Simulation summary

When intermetallic MgSc (space group Pm-3m) (cell parameters taken from MgAg) is calculated with GGA-PBE, the DOS within ~0.2 eV of EF is 1.144 states/eV per atom and the avg. Fermi velocity vF is 3.132 10⁵ m/s.
We ran GGA-PBE on AgB4Ge (space group Pmmm) and found that its DOS within ~0.2 eV of EF is 0.285 states/eV per atom.
We ran DFT-LDA on PtPdSi2 (space group Pmn21) (+2% biaxial strain in the (010) plane) and found that its DOS within ~0.2 eV of EF is 0.268 states/eV per atom, its strain energy per atom is 11.24 meV per atom and its mean in-plane stress σ∥ (positive = tensile) is 6.042 GPa.
When WSe3 (tungsten selenide) (space group P4/nmm) is calculated with GGA-PBE (remark: doubtful), the DOS within ~0.2 eV of EF is 0.206 states/eV per atom.
We ran GGA-PBE on a free-standing 2D crystal of VCl3 (vanadium chloride) (+4.5% in-plane biaxial strain) and found that its DOS within ~0.2 eV of EF is 0.910 states/eV per atom, its spin polarisation in the vicinity of the Fermi level is 100 % and its maximum local spin moment is 1.728 Bohr magnetons.
We ran GGA-PBE on a sheet of Nb2SnMoS8 and found that its DOS within ~0.2 eV of EF is 0.394 states/eV per atom.
When ordered Zr0.5Ti0.5Si (space group Pmm2) is calculated with GGA-PBE, the DOS within ~0.2 eV of EF is 0.530 states/eV per atom and the avg. Fermi velocity vF is 4.233 10⁵ m/s.
When ordered TiS1.5Te0.5 (space group P3m1) (+2% (0001) biaxial strain) is calculated with LDA+SOC, the DOS within ~0.2 eV of EF is 0.667 states/eV per atom.